Compound	Space group	System	Method	Workfunction [eV]
ZnRuO4(001) surface	#13	O-terminated, with O and ZnRu beneath	r2SCAN	6.4
GdTe	Fm-3m	(100) surface, ending in GdTe over GdTe	r2SCAN+rVV10	2.8
Y6Al2O(100) surface	#225	Y2Al2-terminated, with Y4O beneath	r2SCAN	2.8
Y3SiTe2	Immm	(010) surface, ending in Y3SiTe2 over Y3SiTe2	r2SCAN+rVV10	3.2
Nb5Mn4P4(110) surface	#87	terminated by half a layer of P, with NbMnP beneath	r2SCAN	4.2
Y5Mg4Pd	P4/mmm	(101) surface, ending in YMg over YMg and YPd	r2SCAN	3.2
Ba2Ca2Ni3C5(100) surface	#12	Ca-terminated, with C beneath	r2SCAN	2.4
CaCu2P2(001) surface	#139	terminated by half a layer of Ca, with P beneath	r2SCAN	2.9
La5Ag4Zn(001) surface	#123	La-terminated, with Zn beneath	r2SCAN	3.0
SrPdPt(001) surface	#74	Sr-terminated, with 2 Pt beneath	r2SCAN	2.3
B1 neodymium phosphide(100) surface	-	NdP-terminated, with NdP beneath	r2SCAN	3.9
SrCu2Ge2(101) surface	#139	Cu-terminated, with Ge beneath	r2SCAN	4.9